First-principles data

Calculations on Bi substituting for Ti in orthorhombic CaTiO3 [Pnma] (1 in 8) with LDA yield a calculated widest gap in the density of states around EF of 1.366 eV and a calculated HOMO-LUMO gap of 0.000 eV. Measurements on undoped CaTiO3 (orthorhombic, Pnma) find a band gap of 3.6 eV.

With HSE06, we obtain for a neutral O vacancy defect (5-fold site) in Sr2NiPoO6 [C2/m, #12] (calculated in a cell of 30 atoms) a calculated widest gap in the density of states around EF of 0.832 eV and a calculated HOMO-LUMO gap of 0.832 eV.

Calculations on CsHSe [R3m, #160] with r2SCAN yield a calculated widest gap in the density of states around EF of 3.176 eV and a calculated HOMO-LUMO gap of 3.176 eV.

With LDA, we obtain for a neutral N vacancy (site 4 of 6) in Sc3GaAl2N6 [Pm] (24-atom cell) a calculated widest gap in the density of states around EF of 0.708 eV and a calculated HOMO-LUMO gap of 0.000 eV.

With HSE06, we obtain for LaCu2BiO2Te2 [P4mm, #99] a calculated widest gap in the density of states around EF of 0.664 eV and a calculated HOMO-LUMO gap of 0.664 eV.

With r2SCAN, we obtain for S incorporated on the O sublattice (site 1 of 2) in barium peroxide (BaO2) [Cmce, #64] (1/16 substitution) a calculated widest gap in the density of states around EF of 3.046 eV and a calculated HOMO-LUMO gap of 3.046 eV.

With r²SCAN+D3(BJ)-ATM, we obtain for Ca4O3F2 [C2/m] a calculated widest gap in the density of states around EF of 4.725 eV and a calculated HOMO-LUMO gap of 4.725 eV.

Calculations on c-boron phosphide with HSE06 yield a calculated widest gap in the density of states around EF of 2.013 eV and a calculated HOMO-LUMO gap of 2.013 eV. Experiment gives BP (F-43m) a band gap of 2.0 eV (adamantine, 300 K).

Calculations on W3MoS2Se6 [P-6m2, #187] with HSE06 yield a calculated widest gap in the density of states around EF of 1.355 eV and a calculated HOMO-LUMO gap of 1.355 eV.

Calculations on BaClBr [Pnma, #62] with PBEsol yield a calculated widest gap in the density of states around EF of 4.821 eV and a calculated HOMO-LUMO gap of 4.821 eV.

With HSE06, we obtain for Hg incorporated on the Cd sublattice (site 3 of 4) in CdZnTe2 [Cm, #8] (with 25% mercury) a calculated widest gap in the density of states around EF of 1.460 eV and a calculated HOMO-LUMO gap of 1.460 eV.

With TASK, we obtain for Pb6STe5 [P-1, #2] a calculated widest gap in the density of states around EF of 1.676 eV and a calculated HOMO-LUMO gap of 1.676 eV.